Calculated properties

Task: estimate the HISS result for an O vacancy near the interface of amorphous HfO2 on amorphous InGa3Zn2O8 (1.0 Å into the amorphous HfO2 from interface 1) (remark: one site in one model; one charge is only metastable; includes a wider rearrangement of the stack; a lower structure may be missing; the same calculation in HSE06 missed its lab check).
Answer: (+2/+1) charge transition level above the VBM of amorphous InGa3Zn2O8 6.10 eV and (+2/0) charge transition level above the VBM of amorphous InGa3Zn2O8 5.35 eV